## SrGeRuO₆ in P3̄1c
DFT (r2SCAN) results
volume: 13.3 Å³ per atom

## Sc7CCl12 in R3
DFT (r2SCAN) results
formation energy: -2.16 eV per atom

## IrFeCuO₆ in P3̄1c
hybrid DFT (HSE06) results
sizes of the largest moments within atomic spheres (Fe): 3.89 μB
sizes of the largest moments within atomic spheres (Ir): 1.08 μB
sizes of the largest moments within atomic spheres (Cu): 0.97 μB
sizes of the largest moments within atomic spheres (O): 0.19 μB

## SnBi₂SrS₆ in R3
r²SCAN+rVV10 results
calculated least direct gap slope with log volume: -1.13 eV
hydrostatic bulk modulus: 58.4 GPa